Co2AuSn2 in P3m1, at 3 GPa
functional: PBEsol+DMFT
largest lasting moment of a d shell in the paramagnet: 0.418 μB
largest instantaneous moment of a d shell: 1.445 μB
mass enhancement of the quasiparticles: 1.609

Ni2AgIn3 in Cmmm, No. 65
functional: PBEsol+DMFT
largest lasting moment of a d shell in the paramagnet: 0.064 μB
largest instantaneous moment of a d shell: 0.960 μB
mass enhancement of the quasiparticles: 1.215

MoSi in P4/nmm, No. 129
functional: PBEsol+DMFT
largest lasting moment of a d shell in the paramagnet: 0.111 μB
largest instantaneous moment of a d shell: 1.719 μB
mass enhancement of the quasiparticles: 1.083

TiNb2N3 in Cm, No. 8
functional: PBEsol+DMFT
largest lasting moment of a d shell in the paramagnet: 0.151 μB
largest instantaneous moment of a d shell: 1.573 μB
mass enhancement of the quasiparticles: 1.165

antiperovskite Mn4N, uniaxial ε_[001] = +1.5%, ε⊥ = 0
functional: PBEsol+DMFT
largest lasting moment of a d shell in the paramagnet: 3.877 μB
largest instantaneous moment of a d shell: 3.965 μB

RuNiGaSi in Pmmm, No. 47
functional: PBEsol+DMFT
largest lasting moment of a d shell in the paramagnet: 0.068 μB
largest instantaneous moment of a d shell: 1.411 μB
mass enhancement of the quasiparticles: 1.162

Ti3ZnN in P6_3/mmc, No. 194
functional: PBEsol+DMFT
largest lasting moment of a d shell in the paramagnet: 0.109 μB
largest instantaneous moment of a d shell: 1.619 μB
mass enhancement of the quasiparticles: 1.218

MoPt3 in P63/mmc
functional: PBEsol+DMFT
largest lasting moment of a d shell in the paramagnet: 0.222 μB
largest instantaneous moment of a d shell: 1.801 μB
mass enhancement of the quasiparticles: 1.123